DFT results

| crystal | space group | theory | reflectance (450 nm) [%] | reflectance (550 nm) [%] | reflectance (633 nm) [%] | reflectance (650 nm) [%] |
|---|---|---|---|---|---|---|
| tantalum dihydride | Fm$\bar{3}$m, no. 225 | DFT-r2SCAN | 43 | 46 | 53 | 53 |